When vanadium (V, which isn't a vacancy) on La's site in hexagonal La2O3 (P-3m1) (charge 0, spin 1, about C3v symmetry, nucleus: V with 4 O at 1.91 to 1.97 Å, part of the defect and with the most spin) is calculated with r2SCAN on HSE06 geometries (remark: not checked against measurements), the ⁵¹V quadrupolar coupling constant is 0.83 MHz.